| Compound | Space group | Case | Functional | Remark | Result |
|---|---|---|---|---|---|
| N–Cu pair (neutral atoms, isolated) | - | lowest-lying state found, classical elastic scattering, repulsive part of the interaction, vs. relative kinetic energy | scalar-relativistic LDA | not checked against measurements | σ$_{m}$ at 100 eV 1.99 Å²; σ$_{m}$ at 300 eV 1.14 Å²; σ$_{m}$ at 1000 eV 0.565 Å²; σ$_{m}$ at 3000 eV 0.242 Å² |
| the transition state of the gas-phase ligand exchange WCl5 + SiH3N(CH3)2 → W(N(CH3)2)Cl4 + SiH3Cl | - | doublet path | ωB97X-D3(BJ) | - | breaking W–Cl bond length 2.51 Å; MBO of the breaking W–Cl bond 0.53; breaking Si–N bond length 2.10 Å; MBO of the breaking Si–N bond 0.52; W···N separation in the nascent bond 2.11 Å; forming-bond W-N Mayer BO 0.69 |
| H-MoSTe on WSe$_{2}$ (bilayer, AbA BaB, Te-Mo-S bottom to top) | - | stacking order: bottom → top, anions: uppercase, in-plane lattices: strained to match | LDA | not checked against measurements | van der Waals gap (distance between facing atomic planes) 3.213 Å; electrostatic potential step Δφ across the slab (vacuum above minus below) -1328.1 mV; interlayer C-mode frequency (rigid-layer approximation) 20.9 cm^-1; out-of-plane rigid-layer mode frequency 29.8 cm^-1 |
| Si dangling bond (backed by two O and one Ge) with added F near the interface of SiO2 on Ge(001) | - | z = 1.1 Å into amorphous SiO$_{2}$, with z = 0 at interface 2 | r2SCAN | one site in one model; the site was built around H, so may be tight; a lower structure may be missing; not checked against measurements | passivation reaction energy referenced to molecular F$_{2}$ (E$_{F}$ at Ge mid-gap, negative = exothermic) -4.84 eV; energy change on passivation by HF, giving off 1/2 H$_{2}$, with the Fermi level at the centre of the germanium band gap (negative if energy is released) -2.02 eV |
| amorphous In-Ga-Zn oxide (In:Ga:Zn = 2:1:2) | - | O atom (bonded to 1 In, 1 Ga and 2 Zn at 1.95 to 2.18 Å), defect-free, quenched sample 2 | r2SCAN | such values missed their lab check; a learned potential made the glass | C_Q(¹⁷O) -2.74 MHz; EFG tensor asymmetry 0.66 |
| clean copper (111) surface | - | reaction Ru(tmm)(CO)3 → Ru(tmm)(CO)2* + CO* (Ru(tmm)(CO)3 = tricarbonyl(trimethylenemethane)ruthenium) at a full inhibitor layer of iodoethane (bound by EtI → C2H5* + I*; 2.7 per nm²), 1.48 nm² surface unit cell, gas-phase pressure of 10 Pa | transition-state theory on optB88-vdW//r2SCAN+rVV10 | not checked against measurements; from a constrained structure, not a true saddle; the product can fall back, so it assumes a further step that takes 1 s; with estimated vibrations | log10 of the net rate per site in s⁻¹ at 150 °C, ignoring competing reactions -14.8; log10 of the net rate per site in s⁻¹ at 250 °C, ignoring competing reactions -14.5; log10 of the net rate per site in s⁻¹ at 350 °C, ignoring competing reactions -14.3 |
| cubic W | Im$\bar{3}$m | unsupported (110) film with a thickness of 1.12 nm, made, 5 monolayers | RPBE on rescaled r2SCAN geometries | this method missed its lab check on elements' work functions | work function 4.63 eV |
| V_O with 2 added F near the a-Al$_{2}$O$_{3}$/a-InGaZnO$_{4}$ interface | - | z = 0.2 Å into amorphous InGaZnO$_{4}$, with z = 0 at interface 1 | r2SCAN | one site in one model; a lower structure may be missing; includes a wider rearrangement of the stack; not checked against measurements | binding energy, positive = bound, referenced to 2 separate F interstitial atoms 6.3 Å into the amorphous InGaZnO$_{4}$, at E$_{F}$ = E$_{C}$(a-InGaZnO$_{4}$) 1.42 eV |